When Mg2Se4Sn [No. 121] is calculated with SG4, the hole effective mass (harmonic mean over directions) is 0.531 m_e, the Voigt–Reuss–Hill shear modulus is 10.25 GPa, the E_Hill is 26.87 GPa, the stiffness matrix element C11 is 32.06 GPa and the stiffness matrix element C12 is 14.27 GPa. When Au2GaLaO4 [No. 12] (with the lattice vectors of LaAu2AlO4) is calculated with GW (G₀W₀@r2SCAN), the calculated direct gap Eg,dir is 2.269 eV. We ran revTPSS on MoNbTe4 [No. 38] and found that its DOS within ~0.2 eV of EF is 0.596 states/eV per atom. When Ag2GeMgS4 [No. 121] is calculated with PBEsol+D3, the calculated direct gap Eg,dir is 0.938 eV. When BeCd3S2Te2 [R3m] is calculated with DFT (r2SCAN), the electron effective mass m* is 0.15 m_e. When Pt3Ni3Zn2 [Pmmm] is calculated with DFT (PBEsol), the polycrystalline P-wave velocity is 4.693 km/s, the speed of sound (shear waves, polycrystal) is 2.292 km/s and the Debye temperature derived from elastic moduli is 327.4 K. We ran DFT (r2SCAN) on Ni7Pt [No. 187] and found that its net spin moment is 0.70 μ_B/atom. When Ga2BPAs2 [Imm2] (+2% biaxial strain in the (001) plane) is calculated with r2SCAN+D3(BJ), the hole effective mass (harmonic mean over directions) is 0.187 m_e, the elastic strain energy is 7.694 meV/atom and the average in-plane stress (σxx + σyy)/2 (tensile > 0) is 3.267 GPa. When BaCaO6Ru2 [No. 31] (at 5 GPa) is calculated with MACE-MPA-0 (machine-learned potential), the average volume per atom is 12.3 Å³ per atom. Measurements on unstrained AlP (zinc blende, F-43m) find a band gap of 2.43 eV (298 K). We ran DFT (PBEsol) on NiAs-type AlP [P63/mmc] (-2.25% biaxial strain in the (11-20) plane) and found that its calculated band-gap energy is 0.00 eV. When Hf2NbO8V [No. 35] is calculated with PET-OMat-S (machine-learned potential), the frequency of the lowest Γ-point optical mode (negative values denote imaginary frequencies) is 64.01 1/cm. We ran r2SCAN+D3(BJ) on C6H22Br4N2Sn [No. 2] (remark: without LO-TO splitting) and found that its ω_max(Γ) is 3187 1/cm.